Simulation summary

Formula  Symmetry  Case  Theory  Density of states within about 0.2 eV of the Fermi level [states/eV per atom]
NiZnInBi  P3m1  (11-20) surface, 8.6 Å film  AM05  0.604